DFT results

## InRhO3 perovskite, (001) surface plane, film thickness 7.9 Å
r²SCAN results
electron affinity χ: 4.5 eV

## MgY2CoO6 (space group R-3, #148), (11-20) surface plane, film thickness 8.1 Å
r²SCAN+rVV10 results
electron affinity χ: 5.5 eV

## YTlSeTe (space group P-6m2, #187), (11-20) surface plane, film thickness 10.5 Å
WC results
electron affinity χ: 3.0 eV

## RbCrVCl6 (space group P312), (11-20) surface, 6.2 Å film
LDA results
electron affinity χ: 5.1 eV

## Sr2HfS4 (space group Pbam), (100) surface, 18.2 Å film
r²SCAN results
electron affinity χ: 3.4 eV

## Rb2ZrCl2I4 (space group C2/m), (001) surface, 12.8 Å film
PBEsol results
electron affinity χ: 3.6 eV

## TeAsCl (space group P63mc, #186), 2D slab, 1 monolayer
rVV10 results
remark: doubtful
electron affinity χ: 5.6 eV

## Re2S3Se (space group P-1, #2), 2D slab, 1 monolayer
r²SCAN+D3(BJ) results
electron affinity χ: 4.5 eV

## Ca2LuSbO6 (space group R-3), (11-20) surface, 8.6 Å film
r²SCAN+D4 results
electron affinity χ: 3.1 eV

## NaBaHgBi (space group F-43m, #216), (110) surface plane, film thickness 11.3 Å
r²SCAN+SOC results
electron affinity χ: 2.5 eV

## In3Ga2As3Sb2 (space group Imm2), (100) surface, 4.3 Å film
PBEsol results
electron affinity χ: 4.1 eV

## GaSF (space group Pnnm), sheet, 1 layer
r²SCAN results
electron affinity χ: 4.5 eV

## Be2Y2SiO7 (space group P-421m, #113), (100) surface plane, film thickness 7.3 Å
HISS results
electron affinity χ: 1.2 eV

## MgZn2Te3 (space group C2221), (110) surface, 11.8 Å film
HSE06 results
electron affinity χ: 3.3 eV

## KClF2 (space group R-3m, #166), (11-20) surface plane, film thickness 13.0 Å
PBEsol results
electron affinity χ: 3.3 eV

## Ga8Te3Se5 (space group Cm), sheet, 1 layer
HSE06+D3 results
remark: doubtful
electron affinity χ: 3.7 eV